{"formula": "Ag4 Ga3 Sn1 Sr2", "sg": "P-4m2, no. 115", "xc": "r2SCAN", "states at Fermi level with spin-orbit coupling [per eV per atom]": 0.41}
{"formula": "Pd3 Pt1 Si2", "sg": "Pmc2_1, no. 26", "xc": "r2SCAN", "states at Fermi level with spin-orbit coupling [per eV per atom]": 0.18}
{"formula": "Bi1 Hf8", "sg": "I4/mmm, no. 139", "xc": "r2SCAN", "states at Fermi level with spin-orbit coupling [per eV per atom]": 0.81}
{"formula": "Au1 Ir2 Y5", "sg": "I4/mcm, no. 140", "xc": "r2SCAN", "states at Fermi level with spin-orbit coupling [per eV per atom]": 0.68}
{"formula": "Au2 Ni1 Ti1", "sg": "Pmmn, no. 59", "xc": "r2SCAN", "states at Fermi level with spin-orbit coupling [per eV per atom]": 0.47}
{"formula": "Au1 Pt2 Zn7", "sg": "P3m1, no. 156", "xc": "r2SCAN", "states at Fermi level with spin-orbit coupling [per eV per atom]": 0.28}
{"formula": "Cr1 Pt12 V3", "sg": "P4/mmm, no. 123", "xc": "r2SCAN", "states at Fermi level with spin-orbit coupling [per eV per atom]": 0.95, "cohesive energy with spin-orbit coupling [eV/atom]": 5.42}
{"formula": "Br16 Os3 Sc13", "sg": "Pnnm, no. 58", "xc": "r²SCAN+rVV10", "states at Fermi level with spin-orbit coupling [per eV per atom]": 0.32}
{"formula": "Ag2 Sn2 Sr1", "sg": "P4/nmm, no. 129", "xc": "r2SCAN", "states at Fermi level with spin-orbit coupling [per eV per atom]": 0.39}
{"formula": "Ag1 Ir2 La5", "sg": "I4/mcm, no. 140", "xc": "r2SCAN", "states at Fermi level with spin-orbit coupling [per eV per atom]": 1.06}
{"formula": "SrCaPd4Sn2", "sg": "P-6m2", "xc": "r2SCAN", "states at Fermi level with spin-orbit coupling [per eV per atom]": 0.50}
{"formula": "Sb1 Sn1 V6", "sg": "Pm-3, no. 200", "xc": "r2SCAN", "states at Fermi level with spin-orbit coupling [per eV per atom]": 0.87}
{"formula": "Y3Ir8In", "sg": "R3m", "xc": "r2SCAN", "states at Fermi level with spin-orbit coupling [per eV per atom]": 0.86}
{"formula": "B1 Cu2 Mg2 Pt4", "sg": "I4/mmm, no. 139", "xc": "r2SCAN", "states at Fermi level with spin-orbit coupling [per eV per atom]": 0.23, "cohesive energy with spin-orbit coupling [eV/atom]": 4.80}
{"formula": "ordered TiTa0.5Nb0.5", "sg": "Cmcm, no. 63", "xc": "r2SCAN", "states at Fermi level with spin-orbit coupling [per eV per atom]": 1.26, "cohesive energy with spin-orbit coupling [eV/atom]": 5.74}
{"formula": "Hf5 In1 Mn4", "sg": "P4/mmm, no. 123", "xc": "r2SCAN", "states at Fermi level with spin-orbit coupling [per eV per atom]": 0.65}
{"formula": "Ge3 La2 Mn1 Pt4", "sg": "P-4m2, no. 115", "xc": "r2SCAN", "states at Fermi level with spin-orbit coupling [per eV per atom]": 0.46}
{"formula": "Sr6Au3P", "sg": "P21/c", "xc": "r2SCAN", "states at Fermi level with spin-orbit coupling [per eV per atom]": 0.54}
{"formula": "Al1 La2 Pt4 Zn3", "sg": "P-4m2, no. 115", "xc": "r2SCAN", "states at Fermi level with spin-orbit coupling [per eV per atom]": 0.48, "cohesive energy with spin-orbit coupling [eV/atom]": 4.56}
{"formula": "Au5 Pd6 Zr1", "sg": "Cmmm, no. 65", "xc": "r2SCAN", "states at Fermi level with spin-orbit coupling [per eV per atom]": 0.35}
{"formula": "YbB6", "sg": "Pm-3m", "xc": "r2SCAN", "states at Fermi level with spin-orbit coupling [per eV per atom]": 0.50}
{"formula": "Au4 Cu8 Ge1", "sg": "Pmm2, no. 25", "xc": "r2SCAN", "states at Fermi level with spin-orbit coupling [per eV per atom]": 0.31}
{"formula": "Ga1 Pt1 Ta1", "sg": "P6_3/mmc, no. 194", "xc": "r2SCAN", "states at Fermi level with spin-orbit coupling [per eV per atom]": 0.63}
{"formula": "Ag5 Au1 Ca6", "sg": "Cmmm, no. 65", "xc": "r2SCAN", "states at Fermi level with spin-orbit coupling [per eV per atom]": 0.77}
{"formula": "CaLa4Sn15", "sg": "P4/mmm", "xc": "r2SCAN", "states at Fermi level with spin-orbit coupling [per eV per atom]": 0.62}
{"formula": "Ni4 Pt1 Zn1", "sg": "Cmmm, no. 65", "xc": "r2SCAN", "states at Fermi level with spin-orbit coupling [per eV per atom]": 0.96, "cohesive energy with spin-orbit coupling [eV/atom]": 4.29}
{"formula": "Au4 Ba2 Ge5", "sg": "Fmmm, no. 69", "xc": "r2SCAN", "states at Fermi level with spin-orbit coupling [per eV per atom]": 0.50}
{"formula": "Gd1 Hg3", "sg": "P6_3/mmc, no. 194", "xc": "r2SCAN", "states at Fermi level with spin-orbit coupling [per eV per atom]": 0.51}
{"formula": "In1 Ir1 Rh1 Zr1", "sg": "I-4m2, no. 119", "xc": "r2SCAN", "states at Fermi level with spin-orbit coupling [per eV per atom]": 0.25}
{"formula": "Au1 C1 Hf2", "sg": "P6_3/mmc, no. 194", "xc": "r2SCAN", "states at Fermi level with spin-orbit coupling [per eV per atom]": 0.68}
{"formula": "Ba2 Bi3 Zn2", "sg": "Cmcm, no. 63", "xc": "r²SCAN+rVV10", "states at Fermi level with spin-orbit coupling [per eV per atom]": 0.27}
{"formula": "Hf4TlInC2", "sg": "P-6m2", "xc": "r2SCAN", "states at Fermi level with spin-orbit coupling [per eV per atom]": 0.23}